First-principles data

crystal & system & functional & remark & (+/0) charge transition level above the VBM [eV] \\
\hline
FeOCl-type TiNBr & bromine antisite on the nitrogen site & r2SCAN+rVV10 with HSE06 band edges & further charges may be stable & 1.59 \\